trigonal Al1 O8 Rb1 Se2 (space group P-3m1, trigonal), at 8 GPa; r²SCAN; mean electron mass 0.51 m_e